DFT results

Task: estimate the r2SCAN meta-GGA result for Ba9Ge4O in C2/m, monoclinic.
Answer: lattice constant a 19.08 Å, unit cell dimension b 5.592 Å and c 13.49 Å